Crystal  Symmetry  System  Functional  Remark  E_vac − E_CBM [eV]
Hf₂WTiO₈  Cmm2  (010) surface plane, 10.1 Å film  HSE06 hybrid DFT  doubtful  4.01